Computed values

MgHgTe2 [Pmn2_1] was studied in r²SCAN, where its heat of formation equals -0.5 eV atom⁻¹.

SiCN2 [Pmn2_1] was studied in AM05, where its hole effective mass (harmonic mean over directions) equals 0.571 m_e.

GaAl7N8 [P3m1] was studied in r²SCAN, where its lattice constant a equals 3.116 Å, its lattice constant c equals 20.03 Å, its ρ equals 3.654 g/cm³ and its average nearest-neighbor distance ⟨dNN⟩ equals 1.894 Å.

Within optB86b-vdW, TiNbSe4 [P-3m1] is found to have a heat of formation of -1.0 eV atom⁻¹.